Calculated properties

1. amorphous SiO₂ surface bearing 4.1 OH groups per nm², reaction O-H* + Hf(NMe2)4 → O-Hf(NMe2)3* + HNMe2 (Hf(NMe2)4 = tetrakis(dimethylamido)hafnium) at a full inhibitor layer of benzotriazole (bound by benzotriazole + OH* → C6H4N3* + H2O; 2.1 per nm²), less one molecule per cell,, surface cell area 1.45 nm², p = 10 Pa: transition-state theory on optB88-vdW//r²SCAN+rVV10 (remark: not checked against measurements; one patch of a glass that a learned potential made; the reference layer relaxed to a lower form; the slab has a lower form; with estimated vibrations) lg(r_net / s⁻¹) per site, competing pathways excluded, T = 150 °C 4.0, lg(r_net / s⁻¹) per site, competing pathways excluded, T = 250 °C 2.9, lg(r_net / s⁻¹) per site, competing pathways excluded, T = 350 °C 1.9
2. clean Ru(0001), reaction [C4H10O3P]H* + Hf(NMe2)4 → [C4H10O3P]Hf(NMe2)3* + HNMe2 (Hf(NMe2)4 = tetrakis(dimethylamido)hafnium) at a full inhibitor layer of butylphosphonic acid (bound by BuPO3H2 → PC4H10O3* + ½ H2; 5.7 per nm²), less one molecule per cell,, surface cell area 1.57 nm², p = 10 Pa: transition-state theory on r²SCAN+rVV10 (remark: not checked against measurements; a chelated product may be lower; a lower path may exist; a product has no bond to the surface, and might desorb; an inhibitor lifts off the surface, over an unknown barrier; from a constrained structure, not a true saddle; the reference layer relaxed to a lower form; the separated products may be too high; with estimated vibrations) lg(r_net / s⁻¹) per site, competing pathways excluded, T = 150 °C -12.8, lg(r_net / s⁻¹) per site, competing pathways excluded, T = 250 °C -11.7, lg(r_net / s⁻¹) per site, competing pathways excluded, T = 350 °C -10.8
3. bare W(110), reaction Ru(EtCp)2 → C14H17Ru* + H* (by C-H scission; Ru(EtCp)2 = bis(ethylcyclopentadienyl)ruthenium), 1.13 nm² cell, gas at 10 Pa: transition-state theory on r²SCAN+rVV10 (remark: this method missed its lab check on sticking probabilities; crowded by its periodic images; the adsorbed molecule has a nearly broken bond) lg(r_net / s⁻¹) per site, competing pathways excluded, T = 150 °C 4.2, lg(r_net / s⁻¹) per site, competing pathways excluded, T = 250 °C 4.1, lg(r_net / s⁻¹) per site, competing pathways excluded, T = 350 °C 4.1, lg(r_net / s⁻¹) per site, competing pathways excluded, T = 450 °C 4.1
4. clean Mo(110), reaction BuCHCH2 → C6H11* + H* (by C-H scission; BuCHCH2 = 1-hexene), surface cell area 1.12 nm², p = 10 Pa: transition-state theory on optB88-vdW//r²SCAN+rVV10 (remark: r2SCAN+rVV10 missed its lab check on sticking probabilities) lg(r_net / s⁻¹) per site, competing pathways excluded, T = 150 °C 4.4, lg(r_net / s⁻¹) per site, competing pathways excluded, T = 250 °C 4.4, lg(r_net / s⁻¹) per site, competing pathways excluded, T = 350 °C 4.4, lg(r_net / s⁻¹) per site, competing pathways excluded, T = 450 °C 4.3
5. clean TiN (100) facet, reaction Mo(cht)(CO)3 → C10H7MoO3* + H* (by C-H scission, on the surface's metal atoms; Mo(cht)(CO)3 = tricarbonyl(cycloheptatriene)molybdenum) at a full inhibitor layer of butanethiol (bound by BuSH → C4H9S* + ½ H2; 5.6 per nm²), surface cell area 1.78 nm², p = 10 Pa: transition-state theory on optB88-vdW//r²SCAN+rVV10 (remark: not checked against measurements; from a constrained structure, not a true saddle; its electronic state is in doubt; other bonds change too; the final products' energy is unknown; the inhibitors move aside, over an unknown barrier; the reference layer relaxed to a lower form; with estimated vibrations) lg(r_net / s⁻¹) per site, competing pathways excluded, T = 150 °C -81.2, lg(r_net / s⁻¹) per site, competing pathways excluded, T = 250 °C -66.3, lg(r_net / s⁻¹) per site, competing pathways excluded, T = 350 °C -56.1
6. amorphous HfO₂ surface bearing 6.7 OH groups per nm², reaction O-H* + HfI4 → O-HfI3* + HI at a full inhibitor layer of butanethiol (bound by BuSH + OH* → C4H9S* + H2O; 3.3 per nm²), surface cell area 1.19 nm², p = 10 Pa: transition-state theory on r²SCAN+rVV10 (remark: not checked against measurements; one patch of a glass that a learned potential made; with estimated vibrations) lg(r_net / s⁻¹) per site, competing pathways excluded, T = 150 °C -4.7, lg(r_net / s⁻¹) per site, competing pathways excluded, T = 250 °C -4.0, lg(r_net / s⁻¹) per site, competing pathways excluded, T = 350 °C -3.7
7. amorphous Ta₂O₅ surface bearing 4.7 OH groups per nm², reaction HfCp(OMe)3 → HfC8H14O3(H)* (in which the surface's O-H bond parts, with what it took from the surface in brackets; HfCp(OMe)3 = (cyclopentadienyl)trimethoxohafnium), surface cell area 1.27 nm², p = 10 Pa: transition-state theory on ωB97M-V//r²SCAN+rVV10 (remark: r2SCAN+rVV10 missed its lab check on sticking probabilities; from a constrained structure, not a true saddle; includes a rearrangement of the surface; one patch of a glass that a learned potential made; the product can fall back, so it assumes a further step that takes 1 s; the slab has a lower form; with estimated vibrations) lg(r_net / s⁻¹) per site, competing pathways excluded, T = 150 °C 0.3, lg(r_net / s⁻¹) per site, competing pathways excluded, T = 250 °C 0.4, lg(r_net / s⁻¹) per site, competing pathways excluded, T = 350 °C -0.9, lg(r_net / s⁻¹) per site, competing pathways excluded, T = 450 °C -3.5
8. hydroxylated monoclinic ZrO2(-111), with 4.5 bridging OH per nm², reaction O-H* + MoO2Cl2 → O-MoO2Cl* + HCl at a full inhibitor layer of bis(dimethylamino)dimethylsilane (bound by SiMe2(NMe2)2 + H* → SiC4H12N* + C2H7N; 2.3 per nm²), 1.33 nm² cell, gas at 10 Pa: transition-state theory on rev-vdW-DF2//r²SCAN+rVV10 (remark: not checked against measurements; an unconfirmed saddle; other bonds change too; the reference layer relaxed to a lower form; with estimated vibrations) lg(r_net / s⁻¹) per site, competing pathways excluded, T = 250 °C -19.0, lg(r_net / s⁻¹) per site, competing pathways excluded, T = 400 °C -15.1, lg(r_net / s⁻¹) per site, competing pathways excluded, T = 550 °C -12.6
9. amorphous Al2O3 with 7.2 OH per nm², reaction O-H* + MoCl5 → O-MoCl4* + HCl at a full inhibitor layer of methanesulfonic acid (bound by MeSO3H + OH* → CH3SO3* + H2O; 3.6 per nm²), 1.11 nm² cell, gas at 10 Pa: transition-state theory on HSE06-D3(BJ)//r²SCAN+rVV10 (remark: not checked against measurements; a surface atom is drawn up, over an unknown barrier; an unconfirmed saddle; one patch of a glass that a learned potential made; other bonds change too; the slab has a lower form; with estimated vibrations) lg(r_net / s⁻¹) per site, competing pathways excluded, T = 250 °C -11.0, lg(r_net / s⁻¹) per site, competing pathways excluded, T = 400 °C -9.1, lg(r_net / s⁻¹) per site, competing pathways excluded, T = 550 °C -7.8
10. a-Si₃N₄ with 4.3 NH₂/nm² and 4.3 NH/nm², reaction N-H* + Ru(PhEt)(Et-chd) → N-Ru(Et-chd)(PhEt·H)* (Ru(PhEt)(Et-chd) = (1-ethyl-1,4-cyclohexadiene)(ethylbenzene)ruthenium) at a full inhibitor layer of acetic acid (bound by AcOH + NH2* → C2H3O2* + NH3; 4.3 per nm²), surface cell area 1.16 nm², p = 10 Pa: transition-state theory on rev-vdW-DF2//r²SCAN+rVV10 (remark: not checked against measurements; crowded by its periodic images; its edge-sharing tetrahedra may be unusually reactive; one patch of a glass that a learned potential made; the product can fall back, so it assumes a further step that takes 1 s; the slab has a lower form; with estimated vibrations) lg(r_net / s⁻¹) per site, competing pathways excluded, T = 150 °C -41.0, lg(r_net / s⁻¹) per site, competing pathways excluded, T = 250 °C -36.2, lg(r_net / s⁻¹) per site, competing pathways excluded, T = 350 °C -32.9
11. amorphous TiO₂ surface bearing 4.1 OH groups per nm², reaction Ru(tmm)(CO)3 → Ru(tmm)(CO)2* + CO (Ru(tmm)(CO)3 = tricarbonyl(trimethylenemethane)ruthenium) at a full inhibitor layer of trimethoxy(propyl)silane (bound by Si(nPr)(OMe)3 + H* → SiC5H13O2* + CH4O; 2.0 per nm²), surface cell area 1.46 nm², p = 10 Pa: transition-state theory on HSE06-D3(BJ)//r²SCAN+rVV10 (remark: not checked against measurements; one patch of a glass that a learned potential made; with estimated vibrations) lg(r_net / s⁻¹) per site, competing pathways excluded, T = 150 °C -16.4, lg(r_net / s⁻¹) per site, competing pathways excluded, T = 250 °C -13.4, lg(r_net / s⁻¹) per site, competing pathways excluded, T = 350 °C -11.4